Nb9O21(AsO4) (space group C2) was studied in r2SCAN, where its EFG tensor eigenvalue Vzz for As equals 4.68 ×10²¹ V/m², its arsenic electric field gradient (EFG) asymmetry parameter equals 0.00, its size of the As NMR quadrupolar coupling CQ equals 35.2 MHz and its highest NQR transition frequency for As equals 17.6 MHz.